Calculated properties

crystal	system	method	shortest nonbonded distance from C of the adsorbed species to F of the substrate surface [Å]	largest C-O bond length change upon adsorption [Å]
adsorbed CO on rutile GeO$_{2}$(110) after fluorination to 5.6 terminal plus 5.6 bridging F per nm²	associative (non-dissociative) adsorption at 0.93 nm⁻²	r2SCAN+rVV10	2.97	-0.001